r2SCAN0 predicts that Fr2NaLaCl6 [P-3m1] has a mean atomic volume of 35 Å^3/atom.
GGA-PBE predicts that Ti3Mo2Al3 [Pn-3m] has a mean atomic volume of 16 Å^3/atom.
GGA-PBEsol predicts that Mg7Zr2S11 [Immm] has a mean atomic volume of 19 Å^3/atom.
r2SCAN+rVV10 predicts that Bi2MnO3F3 [Pc] has a mean atomic volume of 13 Å^3/atom.